| Formula | Space group | Theory | Remark | Result |
|---|---|---|---|---|
| Ag3Ga | Pm-3m | r2SCAN meta-GGA | - | softest optical mode frequency at q = 0 (negative if unstable) 84.70 1/cm |
| LiNaSi2 | C2/c, monoclinic | PET-OMat-S (machine-learned potential) | without LO-TO splitting | top zone-centre optical mode 547 1/cm |